Calculated properties

AlCoCuV(1 1 0) slab in P4mm, 5.9 Å slab / GGA-PBE / average nearest-neighbor distance ⟨d$_{NN}$⟩ 2.400 angstrom / separation of the film's two opposite outermost atomic planes 4.381 angstrom / min. internuclear distance 2.279 angstrom
CoRh(1 1 0) slab in P4/mmm, 5.6 Å slab / GGA-PBE / average nearest-neighbor distance ⟨d$_{NN}$⟩ 2.473 angstrom / separation of the film's two opposite outermost atomic planes 3.728 angstrom / min. internuclear distance 2.353 angstrom
γ-GaSe in R3m, nanosheet, number of layers: 1 / PBE+D3(BJ) / average nearest-neighbor distance ⟨d$_{NN}$⟩ 2.469 angstrom / thickness d from the bottommost to the topmost atom 4.835 angstrom / lattice parameter a 3.776 angstrom
CdO$_{2}$Zn(11$\bar{2}$0) slab in R3m, 3.4 Å slab / GGA-PBE / average nearest-neighbor distance ⟨d$_{NN}$⟩ 1.914 angstrom / separation of the film's two opposite outermost atomic planes 1.921 angstrom / min. internuclear distance 1.839 angstrom
GeSiW(1 0 0) slab in Cmmm, 7.0 Å slab / GGA-PBE / average nearest-neighbor distance ⟨d$_{NN}$⟩ 2.560 angstrom / separation of the film's two opposite outermost atomic planes 5.104 angstrom / min. internuclear distance 2.498 angstrom
Nb2MoCN2 in P-6m2, #187, (11-20) face, slab thickness = 4.4 Å / GGA-PBE / average nearest-neighbor distance ⟨d$_{NN}$⟩ 2.088 angstrom / separation of the film's two opposite outermost atomic planes 2.853 angstrom / min. internuclear distance 2.010 angstrom
Ag$_{2}$CuSn(1 0 0) slab in Pmn2$_{1}$, 6.9 Å slab / GGA-PBEsol / average nearest-neighbor distance ⟨d$_{NN}$⟩ 2.784 angstrom / separation of the film's two opposite outermost atomic planes 4.981 angstrom / min. internuclear distance 2.727 angstrom
SSe$_{3}$SnZr in Cm, nanosheet, number of layers: 1 / PBE+D3(BJ) / average nearest-neighbor distance ⟨d$_{NN}$⟩ 2.630 angstrom / thickness d from the bottommost to the topmost atom 3.542 angstrom / lattice parameter a 3.762 angstrom / length of lattice vector b 13.01 angstrom